Crystal & System & Method & Remark & Thermodynamic transition level ε(+2/0) relative to the 4H-SiC valence band maximum [eV] \\
\hline
O vacancy near the interface of nitrided SiO2 on 4H-SiC(11-20) & at a depth of 2.6 Å in amorphous SiO$_{2}$ from interface 1, 2-fold coordinated by Si & DFT-r2SCAN & one site in one model; one charge is only metastable; its rebonding leaves an atom further out short of a bond; not converged with the cell's size; the same calculation in HSE06 missed its lab check & -0.60 \\